DFT results

ZrSnS2Se2 (space group Imm2)
functional: HSE
calculated smallest direct gap: 0.716 eV

K2TlVSe4 (space group I-42m), -1% uniaxial strain along [001]
functional: DD-PBE0
calculated smallest direct gap: 2.470 eV

Sb4S5 (space group P21), at 2 GPa
functional: rVV10
calculated smallest direct gap: 0.954 eV

BrF2Rb (space group P63/mmc), sheared by +2.25% between the [0001] and [1-100] axes
functional: GGA-PBEsol
calculated smallest direct gap: 2.850 eV

C2S (space group Fddd)
functional: r²SCAN
calculated smallest direct gap: 5.160 eV

Cd3Mg3S2Se4 (space group P3m1)
functional: HISS
calculated smallest direct gap: 2.693 eV

Mg3S3Se2Zn2 (space group R3m)
functional: r2SCAN+D3(BJ)-ATM
calculated smallest direct gap: 2.631 eV

Cs3RbS2 (space group P-4m2), at a pressure of 1.5 GPa
functional: PBE0-1/3
calculated smallest direct gap: 4.286 eV